Calculated properties

Formula & Space group & Case & experiment & Functional & Remark & Formation enthalpy [eV/atom] \\
\hline
ordered NiGe$_{0.5}$Si$_{0.5}$ & Pmn2$_1$ & - & - & DFT-LDA & doubtful: it includes the strain energy of another functional's geometry & -0.41 \\
PdPt$_3$Ge$_4$ & Pm & - & - & DFT (PBE) & - & -0.48 \\
In3GaSb4 & P-43m & - & - & DFT-LDA & - & -0.11 \\
PtRuPd$_2$Ni$_2$Si$_3$ & Amm2 & - & - & DFT (PBEsol) & - & -0.64 \\
rhombohedral molybdenum disulfide & - & - & MoS2 (P63/mmc): formation enthalpy = -64.96 kcal/mol & DFT-LDA & - & -1.11 \\
ordered Ge$_{0.1}$Si$_{0.9}$ & R3m & - & - & DFT (PBEsol) & - & 0.01 \\
ordered PbTe$_{0.5}$Se$_{0.5}$ & - & nanosheet & - & PET-OMAD-S (machine-learned potential) & - & -0.33 \\
potassium phosphide & P6$_3$/mmc & - & - & DFT (PBE) & - & -0.23 \\
SrTi$_2$B$_2$O$_7$ & R32 & - & - & revTPSS & doubtful: it includes the strain energy of another functional's geometry & -2.59 \\
LaIrSi$_3$ & I4mm & - & - & r2SCAN meta-GGA & doubtful: it includes the strain energy of another functional's geometry & -0.90 \\
Hf3ZrS4Se4 & P3m1 & sheet, 1 layer & - & PET-MAD-S 1.6 (machine-learned potential) & doubtful: it includes the strain energy of another functional's geometry & -1.67 \\
BiSbI$_6$ & R3 & - & - & PBE+D3 & doubtful: it includes the strain energy of another functional's geometry & -0.71 \\